[SG4] Ca4In2O (I41/amd), Pb substituting for Ca (13-fold site), 1 in 16 (remark: doubtful: it includes the strain energy of another functional's geometry): energy of substitution = 0.96 eV
[DFT-LDA] barium copper oxide BaCu₂O₂ (I4₁/amd), boron-for-copper substitution, on 1 of 12 sublattice sites (remark: doubtful: it includes the strain energy of another functional's geometry): energy of substitution = -0.77 eV
[r²SCAN] Co₇Ga intermetallic (Fm-3m), germanium-for-gallium substitution, on 1 of 4 sublattice sites: energy of substitution = 0.29 eV
[r²SCAN+D3(BJ)] Al3NP2 (Imm2), C substituting for N, 1 in 9 (remark: doubtful): energy of substitution = 3.00 eV
[PET-OMAD-S (machine-learned potential)] D022 NbAl₃, silver-for-aluminum substitution (site 1 of 2), on 1 of 27 sublattice sites: energy of substitution = 1.05 eV
[HSE] Mg₂Pt₉Ag intermetallic (P4/mmm), copper-for-magnesium substitution, on 1 of 4 sublattice sites: energy of substitution = 2.10 eV
[AM05] ordered Mg₀.₂₅Cd₀.₇₅Te (Amm2), sulfur-for-tellurium substitution (next to 2 Cd and 2 Mg), on 1 of 16 sublattice sites (remark: doubtful: it includes the strain energy of another functional's geometry): energy of substitution = -0.45 eV
[GGA-PBEsol] fergusonite LaNbO₄ (C2/c), germanium-for-niobium substitution, on 1 of 4 sublattice sites: energy of substitution = 5.94 eV
[r²SCAN+SOC] MgPtAgGa (F-43m), Cd substituting for Mg, 1 in 8 (remark: doubtful: it includes the strain energy of another functional's geometry): energy of substitution = 0.99 eV
[r²SCAN] calcium nickel oxide Ca₄NiO₆ (R-3c), palladium-for-nickel substitution, on 1 of 4 sublattice sites (remark: doubtful): energy of substitution = 1.09 eV
[HSE] Ti₇WC₆N₂ (Pm), lead-for-titanium substitution (site 1 of 7), on 1 of 14 sublattice sites: energy of substitution = 9.90 eV
[GGA-PBEsol] In₄N₂PAs (P3m1), tellurium-for-phosphorus substitution, on 1 of 4 sublattice sites: energy of substitution = 0.62 eV
[DFT-LDA] niobium tungsten vanadium sulfide NbWV₂S₈ (Imm2), chlorine-for-sulfur substitution (site 2 of 4), on 1 of 16 sublattice sites (remark: doubtful: it includes the strain energy of another functional's geometry): energy of substitution = -0.86 eV
[SCAN+rVV10] In₅AlAs₂Sb₄ (Pm), tin-for-indium substitution (site 1 of 5), on 1 of 10 sublattice sites (remark: doubtful: it includes the strain energy of another functional's geometry): energy of substitution = 0.83 eV
[r²SCAN] Ti2PtPdGa2 (P-6m2), Ge substituting for Ga (next to 3 Pd, 2 Pt and 6 Ti), 1 in 12: energy of substitution = 0.14 eV
[OFR2] fluorite-type CoSi₂, arsenic-for-cobalt substitution, on 1 of 8 sublattice sites (remark: doubtful: it includes the strain energy of another functional's geometry): energy of substitution = 2.91 eV
[SevenNet-l3i5 (machine-learned potential)] Hf2Co12Si7 (P-6), Ir substituting for Co (4-fold site), 1 in 24: energy of substitution = -0.14 eV
[PET-OMat-S (machine-learned potential)] zirconium selenide ZrSe₃ (P2₁/m), ruthenium-for-zirconium substitution, on 1 of 8 sublattice sites (remark: doubtful: it includes the strain energy of another functional's geometry): energy of substitution = 4.88 eV
[r²SCAN+D3(BJ)] copper titanium germanide CuTiGe (I4/mmm), aluminum-for-germanium substitution, on 1 of 18 sublattice sites: energy of substitution = 0.93 eV
[r²SCAN] Pt6Pd4Si5 (C2), Co substituting for Pt (site 5 of 6), 1 in 12: energy of substitution = 0.90 eV
[r²SCAN] LaRu2In2B (P4/mmm), C substituting for B, 1 in 4: energy of substitution = 0.99 eV
[MACE-MPA-0 (machine-learned potential)] ordered Ba₀.₅Sr₀.₅Te (R3m), antimony-for-tellurium substitution (site 2 of 2), on 1 of 14 sublattice sites: energy of substitution = 1.98 eV
[LAK] Ag₃VSSe₃ (R3m), chlorine-for-sulfur substitution, on 1 of 4 sublattice sites (remark: doubtful: it includes the strain energy of another functional's geometry): energy of substitution = -0.48 eV
[r²SCAN] barium scandium silver oxide Ba₂ScAgO₄ (P4/mmm), cadmium-for-scandium substitution, on 1 of 4 sublattice sites: energy of substitution = 8.21 eV